Computed values

With r²SCAN, we obtain for CdBa2S3 (Pnma, no. 62) (sheared by +3.6% between the [100] and [001] axes) a mean distance to the nearest neighbour of 2.757 Å, a shortest distance from Cd to its first shell of neighbours of 2.525 Å and a longest distance from Cd to its first shell of neighbours of 2.583 Å.
With HSE06, we obtain for AlScAgLiS4 (I-4, no. 82) (using the LiAgAlGaS4 cell parameters) a mean distance to the nearest neighbour of 2.311 Å and a mean distance from the Sc site to its 4 nearest neighbours of 2.423 Å.